| compound | space group | theory | result |
|---|---|---|---|
| orthorhombic Cu1 La2 Sc1 Te5 | Cmc2<sub>1</sub> | r2SCAN+rVV10 | electron effective mass along the a axis 0.40 m_e; electron effective mass m<sub>e</sub>* along the c direction 0.64 m_e; effective electron mass in the b direction 0.90 m_e |
| monoclinic palladium diphosphide | C2/c | r2SCAN meta-GGA | electron effective mass at 9° from the a axis 0.10 m_e; conduction-band effective mass at 9° from the normal to the (001) plane 0.29 m_e; effective electron mass in the b direction 1.5 m_e |
| orthorhombic tungsten difluoride dioxide | Pmc2<sub>1</sub> | r2SCAN+rVV10 | electron effective mass m<sub>e</sub>* along the c direction 0.39 m_e; effective electron mass in the b direction 1.1 m_e |
| monoclinic N1 O1 Se2 Sm3 | C2/m | r2SCAN meta-GGA | effective electron mass in the b direction 0.40 m_e; electron effective mass m<sub>e</sub>* at 16° from c 2.8 m_e; conduction-band effective mass 16° off the bc-plane normal 4.5 m_e |
| monoclinic Cs1 Pb1 S2 Tl1 | C2/m | r2SCAN+rVV10 | conduction-band effective mass at 2° from the normal to the (001) plane 0.21 m_e; electron effective mass at 2° from the a axis 0.97 m_e; effective electron mass in the b direction 1.9 m_e |
| monoclinic B2 Mn1 O6 Sr2 | C2/m | r2SCAN+U | conduction-band effective mass at 6° from the normal to the (001) plane 0.41 m_e; electron effective mass at 6° from the a axis 0.68 m_e; effective electron mass in the b direction 0.87 m_e |
| K2Tl3Cl5 | C2/m | r2SCAN+rVV10 | effective electron mass in the b direction 0.45 m_e; electron effective mass m<sub>e</sub>* at 2° from c 1.1 m_e; conduction-band effective mass 2° off the bc-plane normal 13 m_e |
| monoclinic Ac1 Cs1 F6 H2 | C2/c | r2SCAN meta-GGA | conduction-band effective mass 13° off the bc-plane normal 0.49 m_e; effective electron mass m*<sub>e</sub> (⊥ to that direction) 0.50 m_e |
| monoclinic Cu1 Mg1 O7 P2 | C2 | r2SCAN meta-GGA | effective electron mass in the b direction 15 m_e; electron effective mass at 17° from [101] 16 m_e |
| Na2MgGeS4 | I-4 | r2SCAN meta-GGA | electron effective mass in the ab plane 1.3 m_e; electron effective mass m<sub>e</sub>* along the c direction 0.78 m_e |
| SrSeO4 | Cmce | r2SCAN meta-GGA | electron effective mass along the a axis 0.54 m_e; electron effective mass m<sub>e</sub>* along the c direction 0.55 m_e; effective electron mass in the b direction 0.63 m_e |
| triclinic K2 N2 O5 | P1 | r2SCAN meta-GGA | effective electron mass along a* 4.3 m_e; electron effective mass m<sub>e</sub>* at 18° from c 6.2 m_e; electron effective mass at 18° from the normal to the ac plane 36 m_e |